Computed values

HSE06 gives a substitutional zinc impurity at the aluminum site neighboring a substitutional magnesium impurity at the aluminum site in alpha-Al2O3 (charge -1, spin 1/2, about C1 symmetry, nucleus: O with 2 Al at 1.86 to 1.97 Å, 1 Mg at 1.98 Å and 1 Zn at 2.08 Å, with the most spin) (remark: HSE06, which gave the structure, may spread the hole too far) an isotropic ¹⁷O hyperfine coupling a of -40.4 MHz, an axial ¹⁷O hyperfine coupling b (A∥ = a + 2b) of -87.4 MHz, a quadrupole coupling eQVzz/h of ¹⁷O of -10.8 MHz, a field-gradient asymmetry η of 0.45, a net spin on the atom (in its Voronoi cell) of 0.542 electrons and a net s spin on the atom (in its PAW sphere) of 0.009 electrons.
r2SCAN on HSE06 geometries predicts that a substitutional scandium impurity at the hafnium site neighboring a substitutional carbon impurity at the oxygen site in monoclinic HfO2 (P21/c) (charge 0, spin 1/2, on the O site with 3 Hf at a mean 2.08 Å, about C1 symmetry, nucleus: O with 1 C at 1.39 Å, 1 Sc at 2.11 Å and 2 Hf at 2.23 to 2.73 Å, 1.39 Å from the atom with the most spin) (remark: in a test radical the isotropic part was over 25% off the all-electron value) has an isotropic ¹⁷O hyperfine coupling a of -24.2 MHz and an axial ¹⁷O hyperfine coupling b (A∥ = a + 2b) of -17.4 MHz.
PBEsol on HSE06 geometries predicts that a substitutional scandium impurity at the zirconium site neighboring a substitutional scandium impurity at the zirconium site in m-ZrO2 (charge -1, spin 1/2, about C1 symmetry, nucleus: O with 2 Sc at 2.15 to 2.19 Å and 1 Zr at 2.24 Å, with the most spin) (remark: this charge is never the stable one) has an isotropic ¹⁷O hyperfine coupling a of -20.1 MHz, an axial ¹⁷O hyperfine coupling b (A∥ = a + 2b) of -86.1 MHz, a quadrupole coupling eQVzz/h of ¹⁷O of -9.80 MHz and a net spin on the atom (in its Voronoi cell) of 0.601 electrons.